polar orthorhombic (Pca21) ZrO2 with Ba on 3.12% of the cation sites and compensating vacancies on 1.56% of the O sites, (001) film at -3% biaxial strain, one quasi-random Zr31BaO63 cell, single domain, axis 1 the long one and 3 along the polarization as counted from fluorite | r²SCAN+rVV10 | frozen-ion elastic constant C33 424 GPa
ZrO2 (polar orthorhombic, Pca2_1) co-doped with La on 6.25% and Gd on 6.25% of cation sites, with charge-compensating vacancies on 3.12% of the O sublattice, stress-free, one quasi-random Zr28La2Gd2O62 cell, single domain, axis 1 the long one and 3 along the polarization as counted from fluorite | r²SCAN+rVV10 (remark: the polar phase is strongly distorted) | frozen-ion elastic constant C33 415 GPa
wurtzite AlN with Ca on 16.7% of the cation sites and Si on 16.7% of the cation sites, (0001) film at -2% biaxial strain, one quasi-random Al32Ca8Si8N48 cell, single domain | r²SCAN+rVV10 | frozen-ion elastic constant C33 460 GPa
polar orthorhombic (Pca21) ZrO2 with Sb on 12.5% of the cation sites and compensating vacancies on 3.12% of the O sites, stress-free, one quasi-random Zr28Sb4O62 cell, single domain, axis 1 the long one and 3 along the polarization as counted from fluorite | r²SCAN+rVV10 | frozen-ion elastic constant C33 397 GPa
Ga- and F-doped o-ZrO2 (Pca2₁), Ga on 12.5% of cation sites and F on 6.25% of anion sites, stress-free, one quasi-random Zr28Ga4O60F4 cell, single domain, axis 1 the long one and 3 along the polarization as counted from fluorite | r²SCAN+rVV10 | frozen-ion elastic constant C33 427 GPa
wurtzite GaN with Li on 12.5% of the cation sites and Nb on 12.5% of the cation sites, stress-free, one quasi-random Ga36Li6Nb6N48 cell, single domain | r²SCAN+rVV10 (remark: the gap is narrow, which makes responses unsure) | frozen-ion elastic constant C33 397 GPa
V- and N-doped o-Hf0.5Zr0.5O2 (Pca2₁), V on 6.25% of cation sites and N on 3.12% of anion sites, stress-free, one quasi-random Hf15Zr15V2O62N2 cell, single domain, axis 1 the long one and 3 along the polarization as counted from fluorite | r²SCAN+rVV10 | frozen-ion elastic constant C33 438 GPa
wurtzite Al0.67Sc0.33N with B on 8.33% of the cation sites, (0001) film at +3% biaxial strain, one quasi-random Al28Sc16B4N48 cell, single domain | r²SCAN+rVV10 | frozen-ion elastic constant C33 344 GPa
wurtzite GaN with B on 16.7% of the cation sites, (0001) film at +1% biaxial strain, one quasi-random Ga40B8N48 cell, single domain | r²SCAN+rVV10 (remark: linear only in small strains) | frozen-ion elastic constant C33 499 GPa
polar orthorhombic (Pca21) HfO2 with Sr on 3.12% of the cation sites and compensating vacancies on 1.56% of the O sites, (111) film at +3% biaxial strain, one quasi-random Hf31SrO63 cell, single domain, axis 1 the long one and 3 along the polarization as counted from fluorite | r²SCAN+rVV10 | frozen-ion elastic constant C33 420 GPa
polar orthorhombic Pca2_1 phase of HfO2 with 12.5% of its cations replaced by Y clustered on neighbouring sites and 3.12% of its O sites vacant for charge compensation, stress-free, Hf28Y4O62 cell, single domain, axis 1 the long one and 3 along the polarization as counted from fluorite | r²SCAN+rVV10 | frozen-ion elastic constant C33 444 GPa
polar orthorhombic (Pca21) ZrO2 with Sr on 6.25% of the cation sites and Mo on 6.25% of the cation sites, stress-free, one quasi-random Zr28Sr2Mo2O64 cell, single domain, axis 1 the long one and 3 along the polarization as counted from fluorite | r²SCAN+rVV10 | frozen-ion elastic constant C33 418 GPa
polar orthorhombic (Pca21) Hf0.5Zr0.5O2 with Y on 6.25% of the cation sites and compensating vacancies on 1.56% of the O sites, (001) film at -3% biaxial strain, one quasi-random Hf15Zr15Y2O63 cell, single domain, axis 1 the long one and 3 along the polarization as counted from fluorite | r²SCAN+rVV10 | frozen-ion elastic constant C33 458 GPa
polar orthorhombic (Pca21) ZrO2 with Sr on 6.25% of the cation sites and compensating vacancies on 3.12% of the O sites, with the dopants filling adjacent cation planes in turn, normal to the polar phase's c axis, stress-free, Zr30Sr2O62 cell, single domain, axis 1 the long one and 3 along the polarization as counted from fluorite | r²SCAN+rVV10 | frozen-ion elastic constant C33 402 GPa
wurtzite GaN with Li on 12.5% of the cation sites and Ta on 12.5% of the cation sites, stress-free, one quasi-random Ga36Li6Ta6N48 cell, single domain | r²SCAN+rVV10 | frozen-ion elastic constant C33 404 GPa
Hf0.5Zr0.5O2 (polar orthorhombic, Pca2_1) co-doped with Y on 12.5% and Ge on 6.25% of cation sites, with charge-compensating vacancies on 3.12% of the O sublattice, stress-free, one quasi-random Hf13Zr13Y4Ge2O62 cell, single domain, axis 1 the long one and 3 along the polarization as counted from fluorite | r²SCAN+rVV10 | frozen-ion elastic constant C33 427 GPa
wurtzite AlN with Ca on 25% of the cation sites and Si on 25% of the cation sites, stress-free, one quasi-random Al24Ca12Si12N48 cell, single domain | r²SCAN+rVV10 | frozen-ion elastic constant C33 405 GPa
wz-GaN with Hf and compensating vacancies on 18.8% and 6.25% of the cation lattice sites, respectively, stress-free, one quasi-random Ga36Hf9N48 cell, single domain | r²SCAN+rVV10 | frozen-ion elastic constant C33 405 GPa
HfO2 (polar orthorhombic, Pca2_1) co-doped with La on 12.5% and Ti on 6.25% of cation sites, with charge-compensating vacancies on 3.12% of the O sublattice, stress-free, one quasi-random Hf26La4Ti2O62 cell, single domain, axis 1 the long one and 3 along the polarization as counted from fluorite | r²SCAN+rVV10 (remark: the polar phase is strongly distorted) | frozen-ion elastic constant C33 423 GPa
polar orthorhombic (Pca21) Hf0.5Zr0.5O2 with Be on 3.12% of the cation sites and compensating vacancies on 1.56% of the O sites, (001) film at -2% biaxial strain, one quasi-random Zr16Hf15BeO63 cell, single domain, axis 1 the long one and 3 along the polarization as counted from fluorite | r²SCAN+rVV10 | frozen-ion elastic constant C33 449 GPa
polar orthorhombic (Pca21) Hf0.5Zr0.5O2 with Er on 18.8% of the cation sites and compensating vacancies on 4.69% of the O sites, stress-free, one quasi-random Hf13Zr13Er6O61 cell, single domain, axis 1 the long one and 3 along the polarization as counted from fluorite | r²SCAN+rVV10 (remark: the polar phase is strongly distorted; a more distorted form of the stress-free polar phase is lower) | frozen-ion elastic constant C33 423 GPa
polar orthorhombic (Pca21) HfO2 with In on 18.8% of the cation sites and compensating vacancies on 4.69% of the O sites, stress-free, one quasi-random Hf26In6O61 cell, single domain, axis 1 the long one and 3 along the polarization as counted from fluorite | r²SCAN+rVV10 | frozen-ion elastic constant C33 439 GPa
polar orthorhombic (Pca21) Hf0.5Zr0.5O2 with Dy on 12.5% of the cation sites and compensating vacancies on 3.12% of the O sites, stress-free, one quasi-random Hf14Zr14Dy4O62 cell, single domain, axis 1 the long one and 3 along the polarization as counted from fluorite | r²SCAN+rVV10 | frozen-ion elastic constant C33 422 GPa
ZrO2 (polar orthorhombic, Pca2_1) co-doped with Al on 3.12% and Ga on 3.12% of cation sites, with charge-compensating vacancies on 1.56% of the O sublattice, stress-free, one quasi-random Zr30AlGaO63 cell, single domain, axis 1 the long one and 3 along the polarization as counted from fluorite | r²SCAN+rVV10 | frozen-ion elastic constant C33 433 GPa